First-principles data

| Compound | Space group | Case | Theory | Remark | Result |
|---|---|---|---|---|---|
| trigonal ordered Ge0.5Si4.5C | P3m1 | at the lattice parameters of SnSi9C2 | HSE06 hybrid DFT | - | calculated bandgap energy 0.00 eV |
| tetragonal Cr4CN | I-4m2 | - | r2SCAN meta-GGA | doubtful: a missing or small moment may come from starting with too little spin, or none | ΔH_f 0.04 eV per atom |